DFT results

Calculations on InGaAlN3 in P3m1 with PBEsol yield a cell length a of 3.266 angstrom and a unit-cell parameter c of 16.09 angstrom. Calculations on ordered Sn0.25Si0.25Ge0.5 in R3m with PBEsol yield a cell length a of 4.117 angstrom and a unit-cell parameter c of 40.49 angstrom. With PBEsol, we obtain for ZrMo2 intermetallic in I4_1/amd (-0.8% biaxial strain in the (001) plane) a cell length a of 5.282 angstrom and a unit-cell parameter c of 7.604 angstrom. With PBE, we obtain for N-site O (ON) in MoN (molybdenum mononitride) in P6_3/mmc (site fraction 1/16) a cell length a of 2.862 angstrom, a unit-cell parameter c of 11.44 angstrom, a mean dopant–neighbour distance over the 6 closest atoms of 2.240 angstrom and a relative change in volume per atom of 0.393 %.